formula; space group; method; average volume per atom [Å³ per atom]
SrCa4Ag5; P4/mmm, No. 123; PET-OMat-S (machine-learned potential); 26.7
Hg3BeS2Se2; Cmm2, No. 35; DFT-r2SCAN; 24.3